- BiAgS2(11-20) surface (space group R-3m, No. 166), 6.2 Å slab: HSE06 ionization potential (IP) 5.55 eV
- Zn2SeTe (space group R3m), (11-20) surface, 4.1 Å film: PBE+D3 ionization potential (IP) 5.49 eV
- InScYN3(010) surface (space group Imm2, No. 44), 4.7 Å slab: PBEsol ionization potential (IP) 3.87 eV
- diamond cubic Si(111) surface (space group Fd-3m, No. 227), d_slab = 18.8 Å, hydrogen termination: revPBE ionization potential (IP) 4.69 eV